DFT results

Compound & Symmetry & Case & Functional & Remark & Result \\
\hline
cubic In1 Pt4 Tb1 (110) & F-43m, cubic & half a plane of Pt termination above TbPt2In & r²SCAN & - & average surface energy 1.37 J m⁻²; average isotropic surface stress (positive = tensile) 1.7 N/m \\
C54 titanium digermanide & - & isolated Ga solute atom & r²SCAN & it replaces Ge; with a chemical potential of 0.0 eV for the replaced atom & heat of solution ΔH_sol from the pure element -0.03 eV \\
B8 baria & - & O_i defect & r2SCAN with HSE06 band edges & - & FWHM at 300 K of the luminescence from electron capture by a centre of charge -1 0.72 eV \\
orthorhombic Bi2 Ca1 Sr1 Zn1 & Cmc2_1, orthorhombic & V_Bi^{0} defect, lattice site 4a (0 0.43 0.51), μ_Bi at the Bi-rich limit & r2SCAN+rVV10 & - & unrelaxed formation energy E_f 3.00 eV; net moment change 0.9 μ_B \\
diamond cubic Si & Fd-3m & P on Si's site next to interstitial C & HSE06 & - & pairing energy (> 0 is attractive) for EF at the VBM -0.04 eV; pairing energy (> 0 is attractive) for EF at midgap 0.60 eV; pairing energy (> 0 is attractive) for EF at the CBM 1.47 eV; pairing energy (> 0 is attractive) for neutral defects 1.17 eV \\
orthorhombic Al11 Hf4 Si1 (114) & Pmmm, orthorhombic & Al11 Hf4 Si1 termination above Al11 Hf4 Si1 & r²SCAN & - & work function Φ 4.3 eV \\
monoclinic Au1 Ba2 & C2/m, monoclinic & - & r2SCAN+rVV10 & - & total magnetic moment per atom 0.0 μ_B/atom \\
antiperovskite Ca3BiN (100) & - & half a plane of Ca2N termination above CaBi & r²SCAN & - & calculated electronic band gap of the surface 0.55 eV \\
rhombohedral B6 Ba2 Mg1 O12 (01-15) & R-3, rhombohedral & 2 O termination above O & r²SCAN & - & surface energy 0.5 J m⁻² \\
Be2Sn2As3P & C2 & (100) surface, ending in half a plane of As over BeSn, from the bulk band edges & HSE06 & - & electron affinity (EA) 4.1 eV \\
La2NbO5 & I4/m & (211) surface, ending in O (out of 4 O) over 3 O (out of 4 O) and Nb, from the bulk band edges & HSE06 & - & ionisation energy 7.1 eV \\
monoclinic Au1 I4 K1 O12 (100) & C2, monoclinic & half a plane of O termination above half a plane of O and I, from the bulk band edges & r²SCAN & - & electron affinity (EA) 5.5 eV \\
Mn7Pd9 & I4/mmm & dilute Al solute & r²SCAN & it replaces Mn & solution energy E_sol at solute saturation -0.01 eV; solute relaxation volume -1.7 Å³ per solute atom \\
tetragonal Ba1 Bi1 F1 Mg1 & P4/nmm, tetragonal & Ba_Mg defect, growth conditions giving the lowest defect formation energy & r2SCAN+rVV10 with HSE06 band edges & - & midgap formation energy 2.30 eV \\
sinoite (disilicon dinitride oxide) & - & (V_O–H_i) defect complex & PBE0 & - & pairing energy (> 0 is attractive) for V_O^{0} + H_i^{1-} → (V_O–H_i)^{1-} 0.96 eV; pairing energy (> 0 is attractive) for V_O^{1-} + H_i^{1-} → (V_O–H_i)^{2-} 0.24 eV \\
orthorhombic Al1 O1 Ti3 (010) & Cmcm, orthorhombic & Ti termination above 2 O & r²SCAN & - & work function Φ 3.1 eV \\